First-principles data

Crystal & Case & Functional & Remark & Result \\
\hline
initially adsorbate-free W(110) slab with H added at an areal density of 3.5 nm⁻² & recoil ejection of WH from the surface, kick along the outward normal to the group WH as a whole with ligands that it shared with its neighbours, which has 10 W-W and 2 H-W bonds to the surface and whose W lies 1.06 Å below the highest atom, 0.85 nm² cell at 0 K & r²SCAN molecular dynamics & this method missed its lab check on differences between elements' cohesive energies & threshold recoil energy (at which the W leaves as W) 10.6 eV \\
initially bare Al(111), then modified (added O: 14.5 per nm²) & recoil ejection of Al from the surface, kick along the outward normal to the Al atom, which has 9 Al-Al and 3 Al-O bonds to the surface and lies 0.72 Å below the highest atom, 0.83 nm² cell at 0 K & r²SCAN molecular dynamics & this method missed its lab check on differences between elements' cohesive energies & threshold energy for recoil ejection 9.98 eV; threshold recoil energy divided by the unrelaxed removal energy 1.24 \\